Computed values

[PBE] CdZnO2 [P-4m2], +1.5% uniaxial strain along [100], other dimensions held: theoretical band gap = 0.00 eV
[PBEsol] WMo2N3 [#36], (001) plane strained biaxially by -0.75%: theoretical band gap = 0.00 eV
[PBE] Bi2S3, sheet, +2.4% biaxial strain in its plane: theoretical band gap = 0.89 eV
[r2SCAN] MnCoPdNi [#47]: theoretical band gap = 0.00 eV